DFT results

Mo(CH3C(CH2)(CH3)N) adsorbed on Mo(110) by rev-vdW-DF2 → net Bader charge on the adsorbate -1.14 e, work function change on adsorption (one adsorbate per 1.12 nm²) -0.86 eV, highest harmonic wavenumber of the adsorbate 3007 cm-1
a-InGaZnO (In:Ga:Zn = 1:3:2), O atom (bonded to 2 Ga and 1 Zn; 2.63 Å from the defect) at an O vacancy holding one H (charge -1; as H on metal; the missing O was bonded to 1 In, 1 Ga and 1 Zn; nearest metals Zn at 1.5 Å, Ga at 1.6 Å, In at 2.4 Å, Ga at 3.1 Å and Zn at 3.3 Å) by r2SCAN (remark: such values missed their lab check; a learned potential made the glass; the structure isn't a minimum in HSE06; metals trap two of the electrons, and in HSE06 such forms are almost never as stable as charge +1) → quadrupole coupling C_Q of ¹⁷O 4.15 MHz, field-gradient asymmetry η 0.64
amorphous HfSiO4, one Kr atom, at one cell's bottleneck, in a ring of 2 Hf, 5 Si and 7 O atoms, centred 2.26 Å from the nearest atom of the undisturbed glass, closest contact Kr to O 2.74 Å by PBE0-D3(BJ) on r2SCAN+rVV10 geometries (remark: not checked against measurements; a learned potential made the glass) → barrier to permeation (highest point of the easiest path through the glass, relative to the free gas) 1.93 eV, barrier to diffusion (highest point of the easiest path through the glass, relative to the lowest site) 2.29 eV
W (110), bare, reaction HfCl4 → HfCl3* + Cl* at a full inhibitor layer of (dimethylamino)trimethylsilane (bound by SiMe3(NMe2) → SiC5H14N* + ½ H2; 2.0 per nm²), 1.48 nm² supercell, gas pressure 10 Pa by transition-state theory on r2SCAN+rVV10 (remark: not checked against measurements; from a constrained structure, not a true saddle; the inhibitors move aside, over an unknown barrier; the rate leaves out the wait in a deeper state, so may be far too fast; the top may be a constrained point on the way into the layer; with estimated vibrations) → log10 of the prefactor of the reaction from the adsorbed state in s⁻¹ (250 °C) 12.1, log10 of the rate constant of the reaction from the adsorbed state in s⁻¹ (250 °C) 9.5
Cu in Fm-3m, extrinsic stacking fault on (111) by r2SCAN (remark: rough) → expansion normal to the fault 0.01 Å
gas-phase dissociative ionization e⁻ + SiF3(OiPr) → SiF2(OiPr) + F⁺ + 2 e⁻ by B2GP-PLYP-D3(BJ)//ωB97X-D3(BJ) (remark: not checked against measurements) → thermochemical threshold energy at 0 K 24.35 eV
LaOsGe3 in I4mm, r2SCAN structure by LAK + Boltzmann transport with a constant mean free path (remark: the same calculation in r2SCAN missed its lab check) → apparent carrier density from the size of the mean Hall coefficient at 295 K 9.93 ×10²² cm⁻³, Hall mobility at 295 K per nm of mean free path 0.319 cm²/(V s)
H interstitial in an amorphous Ga-Zn mixed oxide (Ga:Zn = 1:2 by moles of metal) by HSE06 (relaxed in HSE06) (remark: a learned potential made the glass; the activation energy is too high, to judge by measurements) → standard deviation over samples of the long-range migration barrier from the deepest site (charge +1) 0.12 eV
gas-phase electron-impact dissociative ionization Si(SiH₃)F₂ + e⁻ → F⁺ + Si(SiH₃)F + 2e⁻ by r2SCAN-D4//ωB97X-D3(BJ) (remark: not checked against measurements) → thermochemical threshold energy at 0 K 23.19 eV
amorphous InGaZnO₄, O atom (neighbours Zn at 1.88 Å (which has 4 O), Zn at 1.88 Å (3 O), In at 2.05 Å (5 O); 2.49 Å from the defect) at an O vacancy holding one H (charge +1; as H on metal; the missing O was bonded to 1 In, 1 Ga and 1 Zn; nearest metals Ga at 1.7 Å, Zn at 2.1 Å, In at 2.3 Å, Zn at 2.8 Å and Zn at 3.0 Å) by r2SCAN (remark: not checked against measurements; a learned potential made the glass; without the cell's charged background, about 0.2 eV higher per unit of positive charge; with the core hole its sign may differ) → initial-state O 1s binding-energy shift (relative to its element's mean in the defect-free film) -0.11 eV, initial-state O 1s binding-energy shift (relative to the same atom without the defect) 0.63 eV
wet-etch step in which H₃PO₄ in water breaks the Ga-As bond of the GaAs cluster model Ga(OH)₂(H₂O)-AsH₂, pathway with the entering group first bound to the metal, at 1 M etchant with 6 more explicit waters by r2SCAN-D4/SMD//B3LYP-D4 (remark: this method missed its lab check; the metal has fewer neighbors than in many solids, so may react far more easily than its film; the metal may hold too few waters; ωB97M-V's barriers on metals are below measured ones) → Gibbs energy barrier at 25 °C (largest rise from the reactants or any minimum reached first) 67.1 kJ/mol, log10 of the Eyring rate per bond in s⁻¹ (25 °C, 1 mol/L of etchant) 1.0
a shorted capacitor of polar (Pca21) Hf0.5Zr0.5O2 (001) between Mo(110) electrodes, 8 cation planes thick, ordered alloy, bcc Mo strained to fit the film, abrupt single-domain model, polarization counted from cubic fluorite, with 1/2 F added for each outermost cation at its top interface, polarized toward the top interface, at the interface that the polarization points toward by r2SCAN+rVV10 (remark: not checked against measurements) → greatest height of the film's O beyond its outermost cations 1.30 Å
a-Al₂O₃ functionalized with OH at 7.2 groups/nm², C atom (bonded to 3 H and C; one of 2 alike) of intact adsorbed iPrOH, coverage 0.90 × 10¹⁴ cm⁻² by r2SCAN+rVV10 (remark: one small patch, and a learned potential made the glass; the surface is metastable, as it has a lower form) → bond length C-H 1.09 Å, bond length C-C 1.51 Å, height above the adsorbate-free surface's top heavy atom 0.9 Å
Ru in P63/mmc, step along [-12-10] on the (10-10) surface, unreconstructed, terrace ending in a close pair of planes, one layer high, from the vicinal (20-21) surface with terraces 8.5 Å wide, second lowest-energy edge termination in PBEsol, whose least coordinated atom is Ru with 6 neighbours by r2SCAN+rVV10 on rescaled PBEsol geometries (remark: this method missed its lab check) → step formation energy per period 757 meV, step formation energy per length 280.4 meV/Å
a-Si₃N₄ with 4.3 NH₂/nm² and 4.3 NH/nm², reaction [C4H11N]* + MoO2Cl2 → [C4H11N]·MoO2Cl2 at a full inhibitor layer of butylamine (bound by BuNH2 → C4H11N*; 1.7 per nm²), 1.16 nm² supercell, gas pressure 10 Pa by transition-state theory on HSE06-D3(BJ)//r2SCAN+rVV10 (remark: not checked against measurements; an unconfirmed saddle; its edge-sharing tetrahedra may be unusually reactive; one patch of a glass that a learned potential made; the slab has a lower form; with estimated vibrations) → Arrhenius activation energy of the reaction from the adsorbed state (400 °C) 0.79 eV, log10 of the rate constant of the reaction from the adsorbed state in s⁻¹ (400 °C) 7.3, log10 of the reverse rate constant in s⁻¹ (400 °C) 9.6, log10 of the reaction probability per collision (400 °C) 0.0
F-covered α-cristobalite SiO₂(101) (F coverage = 4.9 nm⁻²), Cl atom (bonded to Hf; one of 4 alike) of intact adsorbed HfCl4, coverage 0.61 × 10¹⁴ cm⁻² by r2SCAN ΔSCF on r2SCAN+rVV10 geometries (remark: not checked against measurements) → core-level Cl 2p3/2 binding-energy shift (relative to Cl bonded to Hf in gaseous HfCl4) -0.81 eV, initial-state part of the Cl 2p3/2 shift (relative to Cl bonded to Hf in gaseous HfCl4) -0.28 eV, final-state (screening) part of the Cl 2p3/2 shift (relative to Cl bonded to Hf in gaseous HfCl4) -0.53 eV
gaseous MeNO2, name: nitromethane by PBE0-D3(BJ)//ωB97X-D3(BJ) → vertical ionization energy 11.35 eV, adiabatic ionization energy 10.98 eV
peroxide-type STH defect (q = +2) in a-In₂O₃, within a few Å of an O site at the valence band maximum, originally coordinated to three In atoms at 2.06, 2.15 and 2.17 Å, Fermi level at the CBM, referenced to the defect-free film by r2SCAN (remark: a learned potential made the glass; not checked against measurements, and a related check on crystals missed; one site in one model) → formation energy (charge +2) 1.63 eV
aluminum nitride, potassium dopant on an aluminum site (KAl), charge state -2, free-carrier scattering neglected, defect concentration 1 × 10²⁰ cm⁻³, directionally averaged by HSE06 (partly with r2SCAN force constants) + T-matrix and Boltzmann transport (remark: the same calculation in r2SCAN missed its lab check on dopants that give free carriers) → lattice thermal conductivity at 300 K (with only the defect's mass change) 299 W/(m K)
aluminum in Fm3̄m, cubic, interstitial oxygen atom paired with a substitutional phosphorus atom on the aluminum site, 4.57 Å pair in a 108-site cell, 1 host atom common to both first shells, O–Al coordination number 4 by r2SCAN → change in the relaxation volume on pairing 0.7 Å³, largest displacement of a host atom 0.20 Å, Bader charge of O -1.86 e, shortest O-Al distance 1.86 Å, Bader charge of P -1.90 e, shortest P-Al distance 2.62 Å
Ge–Si bond oxidation in GeH₃-SiH₃ (SiGe model cluster) by aqueous HO₂⁻, 1 M etchant, +3 explicit H2O, multi-step oxidation by ωB97M-V/SMD//B3LYP-D4 (remark: this method missed its lab check) → Gibbs energy of the reactant complex relative to the separated reactants (25 °C) 28.4 kJ/mol, Gibbs energy of the first transition state relative to the separated reactants (Si-O forms, 25 °C) 30.8 kJ/mol, Gibbs energy of the intermediate relative to the separated reactants (with the bond whole, 25 °C) 16.8 kJ/mol, Gibbs energy of the second transition state relative to the separated reactants (Ge-O forms, Ge-Si breaks, O-O breaks and H transfer, 25 °C) 47.2 kJ/mol, Gibbs energy of the product complex relative to the separated reactants (25 °C) -423.0 kJ/mol
gas-phase GeF₂(NH₂)⁺ production via e⁻ + GeF₂(NH₂)₂ → GeF₂(NH₂)⁺ + NH₂ + 2e⁻ by r2SCAN-D4//ωB97X-D3(BJ) (remark: not checked against measurements) → thermochemical threshold energy at 0 K 12.13 eV
transition state of the gas-phase ligand exchange Ir(acac)(CO)2 + SiH3N(CH3)2 → Ir(N(CH3)2)(CO)2 + SiH3OC(CH3)(CHC(CH3)(O)), singlet path, step 1 of 2; acac: acetylacetonate by ωB97X-D3(BJ) → Si-O distance (bond that the reaction forms) 2.07 Å, Si-O Mayer bond order (bond that the reaction forms) 0.47
reaction Ir(cod)Cp(g) + 13 HCOOH(g) → Ir(s) + 26 CO(g) + 43/2 H2(g), cod: 1,5-cyclooctadiene by RPBE//rev-vdW-DF2 (remark: this method missed its lab check, putting depositions too far uphill) → electronic reaction energy 26.73 eV, reaction free energy with each gas at 1 bar (200 °C) -1.31 eV, reaction free energy with each gas at 1 bar (300 °C) -5.99 eV, reaction free energy with each gas at 1 bar (400 °C) -10.70 eV